ZrVW (Imma) (+2.4% biaxial strain in the (010) plane, other dimensions held) was studied in DFT-PBE, where its density of states within about 0.2 eV of the Fermi level equals 1.334 states/eV per atom, its energy relative to the unstrained cell equals 24.52 meV/atom and its mean in-plane stress, positive in tension equals 8.806 GPa. Within DFT-PBEsol, Cu<sub>6</sub>PtGa (#123) ((110) in-plane biaxial strain of -3%) is found to have a density of states within about 0.2 eV of the Fermi level of 0.360 states/eV per atom. Within revPBE, VMoO<sub>5</sub> (#107) (lattice parameters set to NbMoO<sub>5</sub> values) is found to have a density of states within about 0.2 eV of the Fermi level of 0.358 states/eV per atom. PdPtSi<sub>2</sub> (#11) was studied in revTPSS, where its density of states within about 0.2 eV of the Fermi level equals 0.266 states/eV per atom.